Simulation summary

## lanthanum ferrite (Pm$\bar{3}$m, no. 221), at a pressure of 3 GPa
LDA results
remark: doubtful: it includes the strain energy of another functional's geometry
enthalpy difference with respect to the R$\bar{3}$c structure: 6.96 meV atom⁻¹

## scandium oxide (R$\bar{3}$, no. 148), at a pressure of 4 GPa
PBEsol results
enthalpy difference with respect to the R$\bar{3}$c structure: 66.16 meV atom⁻¹